DFT results

When AlS in No. 12 is calculated with r2SCAN+rVV10, the hole density of states mass is 2.8 m_e, the effective density of valence states at 300 K is 1.1e+20 per cm³ and the distance to the next valence band is 0.96 eV.
We ran r2SCAN+rVV10 on NaBrF₆ in No. 12 and found that its hole density of states mass is 11 m_e, its effective density of valence states at 300 K is 8.7e+20 per cm³ and its distance to the next valence band is 1.42 eV.
When Ge4Te9 in Pca21 is calculated with r2SCAN+rVV10, the hole density of states mass is 1.6 m_e, the effective density of valence states at 300 K is 5.2e+19 per cm³ and the distance to the next valence band is 0.00 eV.
We ran r2SCAN+rVV10 on KNbOBr₄ in No. 5 and found that its hole density of states mass is 9.5 m_e, its effective density of valence states at 300 K is 7.4e+20 per cm³ and its distance to the next valence band is 0.00 eV.